tetragonal Re<sub>4</sub>W<sub>2</sub>Ta (I4mm) | PET-MAD-S 1.6 (machine-learned potential) | volume: 15.4 Å³ per atom
Na2AlGaTe4 (Pc) | HSE06 | volume: 34.1 Å³ per atom